DFT results

Compound & Space group & Theory & Result \\
\hline
CaCuCmO3Cl & P4/nmm & r2SCAN meta-GGA & electron mass (in the ab plane) 0.73 m_e \\
MgIrNbO6 & P42nm & r2SCAN meta-GGA & mean Bader basin volume (Mg) 4.7 Å³; mean Bader basin volume (Ir) 11.2 Å³; mean Bader basin volume (Nb) 9.0 Å³; mean Bader basin volume (O) 12.5 Å³ \\